crystal & space group & system & method & remark & result \\
\hline
the reaction SiHI* → SiI* + H* on Si-terminated ZrSi2(021) (axes c < a < b) & - & - & rev-vdW-DF2 & this method missed its lab check & transition-state energy relative to the adsorbed reactant 0.26 eV \\
monoclinic HfO2(010) between Mo(110) electrodes & - & Mo atom (bonded to 2 O at 2.15 to 2.35 Å and 6 Mo at 2.65 to 3.08 Å; in the electrode's outer plane) in a stack & PBEsol ΔSCF on r2SCAN geometries & atoms' shifts narrowly missed their lab check; one small model of the interface & Mo 3d5/2 core-level binding energy referenced to EF and calibrated against one experimental peak 228.14 eV; Mo 3d core-level shift relative to the mean binding energy inside the electrode -0.04 eV; Mo 3d core-level shift in the initial-state approximation, referenced to the mean line inside the electrode 0.17 eV; Mo 3d final-state shift (screening part only) relative to the electrode-interior mean -0.21 eV \\
Si-I & - & Ti at an interstitial site (Tiᵢ), ground-state configuration along the migration path & DFT (r2SCAN) & this method missed its lab check & principal value of the isotropic elastic dipole tensor, P, for q = +1 and EF = E_VBM (positive = expansive) 5.3 eV \\
MoSi2 & I4/mmm & slip by [100] on (011), between atomic planes 0.95 Å apart, under 3% compressive strain along the plane's normal, counting the work against that constant stress & DFT (r2SCAN) & not checked against measurements & unstable stacking-fault energy, relaxed only along the normal 2472 mJ/m²; fractional slip displacement at the energy maximum, relaxed only along the plane normal 0.5; ideal shear strength (atoms relaxed only normal to the slip plane) 25.91 GPa \\